Calculated properties

SiH3(NMe2) adsorbed on bare wurtzite ZnO(10-10), coverage 0.75 per nm², reacted: split into SiC2H8N (on O and Zn) and H (on Zn), 1 Si-H bond opened by RPBE-D3//r2SCAN+rVV10 (remark: not checked against measurements; other products may be lower) → reactive adsorption energy from the gas (negative if exothermic) -2.61 eV
wurtzite Al0.67Sc0.33N with Zn on 4.17% of the cation sites and Ti on 4.17% of the cation sites, stress-free, one quasi-random Al28Sc16Ti2Zn2N48 cell by r²SCAN (remark: the same calculation in HSE06 missed its lab check) → theoretical band gap (counting any defect levels) 2.73 eV
Sr2Pt2In (No. 15), structure optimized with r2SCAN, axes chosen so that a > c > b by r2SCAN + Boltzmann transport with a constant mean free path (remark: not checked against measurements) → transverse orbital magnetoresistance Δρ/ρ (averaged over three axes, with field times mean free path at 100 T nm) 3.1 %, transverse orbital magnetoresistance Δρ/ρ (averaged over three axes, with field times mean free path at 1000 T nm) 66 %, longitudinal orbital magnetoresistance Δρ/ρ (averaged over three axes, with field times mean free path at 100 T nm) 1.5 %, longitudinal orbital magnetoresistance Δρ/ρ (averaged over three axes, with field times mean free path at 1000 T nm) 31 %
hydroxylated m-HfO2(-111) with terminal and bridging OH coverages of 2.3 and 2.3 nm⁻², C atom (in C6H6N; bonded to H and 2 C; one of 5 alike) of the adsorbed product of the step OH* + aniline → NHPh* + H2O, coverage 0.76 × 10¹⁴ cm⁻² by PBEsol ΔSCF on r2SCAN+rVV10 geometries (remark: not checked against measurements; the product may have lower forms) → core-level C 1s binding-energy shift (relative to C bonded to H and 2 C in gaseous aniline, 1.39 and 1.40 Å from its heavy neighbours) -0.66 eV
gaseous WCl2Br⁺, triplet, cation of: bromodichlorotungsten by r2SCAN-D4//ωB97X-D3(BJ) (remark: the singlet is spin-contaminated, so the true gap may differ much; a ground state's spin is unsure) → electronic energy of the singlet relative to the triplet 0.06 eV
second intermediate in the aqueous cleavage of the B-N bond of B(NH2)(OH)-NHB(NH2)2 (a cluster model of boron nitride) by F⁻, 3 further explicit waters, etchant at 1 mol/L, associative path; at this point: adduct by B3LYP-D4/C-PCM → B-N distance (bond to the leaving group) 1.627 Å, B-F distance (new bond) 1.456 Å, angle between the new bond and the bond to the leaving group 104 degrees
ZB GaAs, complex of As-site S and As-site Si (S_As–Si_As), charge 0, Cs symmetry, local vibrational mode: the 3rd highest of 3, mainly a stretch of Ga-Si by r²SCAN → isotope shift of the harmonic wavenumber (³⁰Si in place of ²⁸Si at the defect's Si) -10.0 cm-1
vacancy-compensated Mg-doped Pca2₁ ZrO2, Mg on 3.12% of cation sites and vacancies on 1.56% of O sites, (111) film, +1% biaxial strain, Zr31MgO63 SQS cell, single domain, axis 1 = long axis, axis 3 ∥ P (fluorite reference) by r2SCAN+rVV10 (remark: not checked against measurements) → elastic constant C11 318 GPa, elastic constant C22 368 GPa, elastic constant C33 370 GPa, elastic constant C23 118 GPa, elastic constant C13 92 GPa, elastic constant C12 118 GPa
NbAl3 (110) (No. 139), outer planes as cut: AlNb/Al2/AlNb/Al2 at depths of 0.0/1.4/2.7/4.1 Å, axes: 3.8 × 3.8 × 8.6 Å by r2SCAN+rVV10//rev-vdW-DF2 (remark: not checked against measurements) → surface energy (at mid-range chemical potentials) 2.95 J/m²
bare W(110), reaction Mo(NtBu)2(NMe2)2 → Mo(NtBu)2(NMe2)* + NMe2* (Mo(NtBu)2(NMe2)2 = bis(tert-butylimido)bis(dimethylamido)molybdenum) at a full inhibitor layer of aniline (bound by aniline → C6H6N* + ½ H2; 2.0 per nm²), 1.48 nm² cell by r2SCAN+rVV10 (remark: an unconfirmed saddle) → reacting Mo-N distance at the transition state 2.87 Å, reacting Mo-W distance at the transition state 3.59 Å, reacting N-W distance at the transition state 2.16 Å
a-InGaZnO4 with a surface OH coverage of 6.9 per nm², reaction [C4H9S]* + MoO2Cl2 → Cl* + [C4H9S]MoO2Cl at a full inhibitor layer of butanethiol (bound by BuSH + OH* → C4H9S* + H2O; 5.2 per nm²), less one molecule per cell,, A = 1.16 nm², P = 10 Pa by transition-state theory on optB88-vdW//r2SCAN+rVV10 (remark: not checked against measurements; one patch of a glass that a learned potential made; the separated products may be too high; the slab has a lower form; with estimated vibrations) → Arrhenius activation energy of desorption of the gaseous product (400 °C) 1.00 eV, log10 of the rate constant of desorption of the gaseous product in s⁻¹ (400 °C) 11.1
gaseous InOF, name: fluorooxoindium by ωB97M-V without VV10//ωB97X-D3(BJ) → dipole moment 2.51 D
Al–Br scission (Al(N(CH3)2)Br2* → Al(N(CH3)2)Br* + Br*) on the Al termination of γ-TiAl(110) by optB88-vdW//rev-vdW-DF2 (remark: the same calculation in rev-vdW-DF2 missed its lab check) → activation barrier from the adsorbed reactant 0.15 eV, energy of the transition state relative to the gas-phase reactant -2.38 eV
dissociation of adsorbed AlHBr into AlH* and Br* on Al-terminated Al3Ti(110) by harmonic transition-state theory on r2SCAN+rVV10//rev-vdW-DF2 (remark: the same calculation in rev-vdW-DF2 missed its lab check on barriers) → log10 of the forward rate constant in s⁻¹ (200 °C) 9.9, log10 of the forward rate constant in s⁻¹ (300 °C) 10.4, log10 of the forward rate constant in s⁻¹ (400 °C) 10.8, log10 of the backward rate constant in s⁻¹ (300 °C, per site at unit coverages) 12.2
adsorption system of SiCl4 on hydroxylated Y2O3(111) (bixbyite), 3.1 bridging OH nm^-2, coverage 0.52 per nm², reacted: split into SiCl3 (on O and Y) and Cl (on Y), 1 Si-Cl bond opened by r2SCAN+rVV10 (remark: not checked against measurements; other products may be lower) → reactive adsorption energy from the gas (negative if exothermic) -4.20 eV
the gas-phase ion-pair formation e⁻ + AsH2(NHtBu) → AsH2⁻ + NHtBu⁺ (rearranged) + e⁻ by PBE0-D3(BJ)//ωB97X-D3(BJ) (remark: not checked against measurements) → thermochemical threshold energy at 0 K 6.21 eV
Br-terminated Ge(100)-(2×1) (one Br per dimer atom), etch step (*Ge)2GeBr2 → the surface without it + GeBr2(g) (GeBr2 leaving; once the site has reacted with 1 Br2), A_cell = 1.28 nm² by r2SCAN+rVV10 (remark: includes the strain of a crowded layer) → zero-point correction to the reaction energy (to the separated products) -0.06 eV
aqueous cleavage of the Si-Si bond of SiF-Si under the dimer of a nine-atom cage cut from Si(100) and capped with H (a cluster model of silicon) by F⁻, 3 extra explicit H2O, [etchant] = 1 M, associative alternative to the lowest pathway found by PBE0-D3(BJ)/SMD//B3LYP-D4 (remark: this method missed its lab check; rough, as a constrained structure stands in for a saddle) → Gibbs energy barrier at 25 °C (largest rise from the reactants or any minimum reached first) 78.9 kJ/mol
polar Pca2₁ phase of ZrO2 with 6.25 cat.% Y and 6.25 cat.% Nb, (001) film, +2% biaxial strain, Zr28Y2Nb2O64 SQS cell, single domain, axis 1 = long axis, axis 3 ∥ P (fluorite reference) by LDA (remark: not checked against measurements) → piezoelectric constant e33 -2.42 C/m², piezoelectric constant e31 -2.43 C/m², piezoelectric constant e32 -2.01 C/m², piezoelectric constant e15 -0.46 C/m², piezoelectric constant e24 0.66 C/m²
gaseous InBr3(py), py: pyridine by PBE0-D3(BJ) → In-Br distance (centre to ligand) 2.473 Å, In-N distance (centre to ligand) 2.266 Å, intrinsic atomic orbital charge on the central In 0.78 e, Bader charge on the central In 1.50 e
zinc blende InP (No. 216), P-site Se (Se_P) by HSE06 + a hydrogenic model with r2SCAN's band mass (remark: this method missed its lab check) → transition level above valence band (+1/0) 1.42 eV, transition level below conduction band (+1/0) 0.00 eV [lab value: InP (F-43m): defect level below the conduction band = 7 meV (for Se, donor)]
β-Si3N4 (No. 176), N-site Ge (Ge_N), charge +2, spin 1/2, on the N site with 3 Si at a mean 1.73 Å, about C1 symmetry, nucleus: N with 3 Si at 1.68 to 1.75 Å, 3.02 Å from the atom with the most spin by r2SCAN on HSE06 geometries (remark: this charge is never the stable one) → quadrupole coupling eQVzz/h of ¹⁴N -1.60 MHz, net spin on the atom (in its Voronoi cell) 0.097 electrons
111° (1 0 1)/(-5 -3 1) asymmetric grain boundary in MnP-type NiSi by GGA-PBEsol (remark: not checked against measurements) → grain boundary energy 1.09 J/m²
copper impurity at the CSL Σ5 (310)[001] symmetric tilt boundary in fcc rhodium, one segregated atom for every 0.91 nm² of boundary by GGA-PBEsol (remark: only its sign in r2SCAN was checked against measurements) → Rice-Wang change in the work of separation per solute atom (negative if embrittling) (solute left where the cleavage finds it) -0.05 eV